DFT results

N2ThV in Pnma, No. 62
functional: r2SCAN
net magnetic moment: 0.0 μB per atom

Na4Zn3Se5 in Pnma
functional: r2SCAN
volume: 23 Å³ per atom

Hf3N8Y4 in P4_132, No. 213
functional: HSE06
calculated least direct gap: 1.80 eV
density: 7.93 g/cm³
energy above competing phases: 27 meV/atom

GaKS2 in I-42d, No. 122
functional: HSE06
calculated band gap: 3.7 eV